According to one-shot HSE06 on r²SCAN+rVV10 orbitals and geometries, a free-standing (100) slab of polar orthorhombic (Pca21) HfO2 with 6 cation layers (pristine surfaces, 1×2 in-plane supercell, bulk polarization along c) (remark: not checked against measurements; the k-mesh can miss a band edge) has an ionisation energy (mean of both faces) of 8.43 eV, an electron affinity averaged over both surfaces of 2.91 eV and a calculated VBM–CBM gap (counting any surface states) of 5.53 eV. According to r²SCAN+rVV10, a T-phase (P42/nmc) Hf0.5Zr0.5O2 (101) film with 5 layers of metal ions and vacuum on both sides (indexed using lattice parameters 3.6, 3.6 and 5.2 Å, alternating planes of hafnium and zirconium, uptake of 4 H2O per 45 Å² cell on each face) (remark: the same calculation in HSE06 missed its lab check; it may have no barrier to the lower form; sensitive to the arrangement of H; only metastable; the k-mesh can miss a band edge) has an ionization energy from the bulk VBM at the surface with the higher vacuum level of 5.80 eV and an ionization energy (IE) from the bulk VBM to the lower of the two faces' vacuum levels of 5.77 eV. At the r²SCAN+rVV10 level, a freestanding ZrO2 membrane with (010) faces and 6 cation layers, derived from the monoclinic P21/c polymorph (H2O uptake: 2 per 27 Å² per face) (remark: not checked against measurements; sensitive to the arrangement of H; the k-mesh can miss a band edge) shows an ionization energy of the surface with the higher vacuum level of 6.12 eV, an ionization energy (IE) on the side with the lower vacuum energy of 5.58 eV, an electron affinity of the surface with the higher vacuum level of 1.85 eV, an electron affinity (EA) on the lower-vacuum-level side of 1.31 eV and a calculated VBM–CBM gap (counting any surface states) of 4.27 eV.